| crystal | space group | system | theory | remark | result |
|---|---|---|---|---|---|
| molybdenum | Im-3m | atomic phosphorus adsorbed on the (110) surface, unreconstructed vicinal (5 4 -1), [1-11] step edges, 11.5 Å wide terraces, linear coverage of one P per 8.1 Å of step, step site with Mo neighbours 2 foot, 1 terrace, 1 edge | r2SCAN+rVV10 on rescaled PBEsol geometries | not checked against measurements | ΔE vs. lowest-energy terrace site -0.32 eV |
| single Zn adatom at a close-packed step of Ir(100) | - | - | DFT-PBEsol | - | energy change on moving from the terrace to the foot of the step -0.187 eV |
| wurtzite aluminum nitride | - | Li-Hf pair (Li_Al–Hf_Al), charge 0, spin 1/2, about C1 symmetry, nucleus: Al with 4 N at 1.87 to 1.89 Å, 1.89 Å from the atom with the most spin, the lower in isotropic coupling's size of 2 such | DD-PBE0 on HSE06 geometries | the sign means little, as η is near 1 | aluminum-27 nuclear quadrupole coupling eQV_zz/h 3.24 MHz |
| interstitial H near the interface of HfO2/SiO2 on Si0.75Ge0.25(001) strained to Si | - | 0.3 Å into the amorphous SiO2 from interface 4, the lower (001) face of Si0.75Ge0.25 against SiO2, bonded to 1 O at charge +1, bonded to 1 Si at charge -1 | DFT-r2SCAN | one site in one model; shallow levels aren't counted; its depth differs with its charge | q (E_VBM ≤ E_F ≤ E_CBM, Si0.75Ge0.25) -1 e |
| bixbyite scandium oxide | - | substitutional N impurity at the O site, M_tot = 1 μ_B at q = +2, M_tot = 0 μ_B at q = +1 | DFT-r2SCAN | such values missed their lab check | Franck–Condon shift d_FC in charge state +2, from the geometry of charge state +1 1.21 eV; Huang–Rhys factor on the q = +2 potential energy surface, starting from the q = +1 structure 19; effective mode energy in charge state +2, one-dimensional +2/+1 configuration coordinate 58 meV; Franck–Condon shift d_FC in charge state +1, from the geometry of charge state +2 1.22 eV; Huang–Rhys factor on the q = +1 potential energy surface, starting from the q = +2 structure 21; effective mode energy in charge state +1, one-dimensional +2/+1 configuration coordinate 53 meV |
| non-crystalline In–Ga–Zn oxide with [In]:[Ga]:[Zn] = 1:4:1 | - | O atom (bonded to 1 In and 2 Ga; 3.24 Å from the defect) at an O vacancy (charge 0; the missing O was bonded to 2 Ga and 1 Zn; nearest metals Ga at 1.5 Å, Ga at 1.6 Å, Zn at 2.2 Å, Zn at 3.6 Å and Zn at 3.6 Å) | DFT-r2SCAN | such values missed their lab check; a learned potential made the glass | C_Q (e²qQ/h) of ¹⁷O 5.72 MHz; η_Q 0.35 |
| H-occupied O vacancy in amorphous Sn-Zn oxide with Sn:Zn = 1:2 | - | averaged over sites | HSE06 (relaxed in HSE06) + transition-state theory with r2SCAN prefactors | a learned potential made the glass; not checked against measurements | common logarithm of the jump frequency in s⁻¹ for the lowest-barrier H migration step among metal cations, charge state +1, at 100 °C -10.5; common logarithm of the jump frequency in s⁻¹ for the lowest-barrier H migration step among metal cations, charge state +1, at 250 °C -3.6; common logarithm of the jump frequency in s⁻¹ for the lowest-barrier H migration step among metal cations, charge state +1, at 400 °C 0.2 |
| In-Zn-O in the amorphous phase (In:Zn at. ratio 5:1) | - | O atom (bonded to 4 In; 3.99 Å from the defect) at an O vacancy holding one H (charge -1; as H on metal; the missing O was bonded to 3 In; nearest metals In at 1.9 Å, In at 2.0 Å, In at 3.4 Å, In at 3.5 Å and Zn at 3.5 Å) | DFT-r2SCAN | not checked against measurements; a learned potential made the glass; it may ionize in a larger cell; metals trap two of the electrons, and in HSE06 such forms are almost never as stable as charge +1; without the cell's charged background, about 0.2 eV higher per unit of positive charge; with the core hole its sign may differ | initial-state O 1s core-level binding energy shift relative to the O average in the defect-free film 0.02 eV; initial-state contribution to the O 1s binding energy shift, referenced to the same atom with no defect present -0.08 eV |
| hydroxylated rutile SnO2(110), with 4.7 terminal OH and 4.7 bridging OH per nm² | - | ordered monolayer of the silanetriol C4H12O3Si (O-H* + R-Si(OH)3 → O-Si(OH)2R* + H2O, R = butyl), 4.66 molecules per nm², 2 per cell | optB88-vdW on rev-vdW-DF2 geometries | this kind of calculation missed its lab check; sensitive to the slab's thickness; such changes were mostly too negative; the silanes aren't cross-linked; includes a rearrangement of the surface | surface-dipole contribution to the work function change on coating (vacuum-level step, no band bending) 0.10 eV |
| non-crystalline In–Ga–Zn oxide with [In]:[Ga]:[Zn] = 1:1:2 | - | O atom (neighbours Ga at 1.86 Å (which has 4 O), Zn at 1.92 Å (4 O), In at 2.16 Å (6 O); 2.36 Å from the defect) at interstitial H (charge -1; as H on metal; nearest metals Zn at 1.6 Å, Ga at 1.8 Å, Zn at 2.9 Å, Ga at 3.0 Å and Ga at 3.3 Å) | r2SCAN ΔSCF | not checked against measurements; a learned potential made the glass; usually not the lowest form at this charge; includes a lasting rearrangement of the glass; without the cell's charged background, about 0.2 eV higher per unit of positive charge | O 1s chemical shift in binding energy, referenced to the average of all O sites in the defect-free film -1.04 eV |
| NiAl | Pm-3m | Y migration by the vacancy mechanism, starting from Y on Ni's site and a vacancy of Ni, whose lowest pair has Y moved to Al's site | RPBE on r2SCAN geometries | not checked against measurements; an upper bound; activation energies built on it missed their lab check | migration barrier in all three dimensions 2.43 eV; highest transition-state energy among the impurity hops, referenced to the ground-state impurity–vacancy complex 0.63 eV |
| 3C-SiC (F-43m) with Ti on 3.12% of the Si sites (1.5×10²¹ cm⁻³) | - | periodic array of neutral dopants, at the undoped r2SCAN lattice, no spin-orbit coupling | TASK on r2SCAN geometries | not checked against measurements | centroid of the Ti d resonance in the conduction band with respect to the VBM 3.55 eV; bottom of the Ti d level in the conduction band, measured from the valence band maximum 2.79 eV; Ti d-level top in the CB (relative to VBM) 4.61 eV; proportion of states occupied in the conduction-band Ti d level 0.0 %; degree of localisation on Ti of the Ti d level in the conduction band 60 % |
| Si dangling bond backed by three C near the nitrided SiO2/4H-SiC interface on the polar faces | - | 0.7 Å into the 4H-SiC from interface 1, the Si face, (0001), of 4H-SiC against nitrided SiO2, total charge 0, reaction: Si• + H2S → Si-SH + H | DFT-r2SCAN | one path at one site in one model; the bonds that change differ from those named; the end was held apart, and is no minimum; not checked against measurements | reaction energy (negative = exothermic) 0.19 eV |
| vanadium nitride | P-6m2 | substitutional Rh impurity at the N site | DFT-r2SCAN | - | net Bader charge of rhodium -0.69 e; Rh site moment, m(Rh) 0 Bohr magnetons; defect relaxation volume 14.9 Å³; nearest Rh–V separation 2.16 Å; nearest Rh–N separation 2.28 Å |
| diamond (carbon) | - | Rh substitutional, charge +1, atom: C with 4 C at 1.50 to 1.56 Å and 1 Rh at 2.57 Å, 2.6 Å from the defect | PBEsol ΔSCF on r2SCAN geometries | such values missed their lab check; one k-point can split like atoms by about 0.3 eV | ΔE_B(C 1s) relative to the perfect crystal 0.83 eV |
| non-crystalline In–Ga–Zn oxide with [In]:[Ga]:[Zn] = 2:3:1 | - | In atom (bonded to 4 O; to 5 O without the defect; 2.36 Å from the defect) at an O vacancy (charge 0; the missing O was bonded to 2 In, 1 Ga and 1 Zn; nearest metals Zn at 1.6 Å, Ga at 1.7 Å, In at 2.4 Å, In at 2.6 Å and In at 3.5 Å) | DFT-r2SCAN | not checked against measurements; a learned potential made the glass; with the core hole its sign may differ | initial-state In 1s core-level binding energy shift relative to the In average in the defect-free film 0.82 eV; initial-state contribution to the In 1s binding energy shift, referenced to the same atom with no defect present 0.28 eV |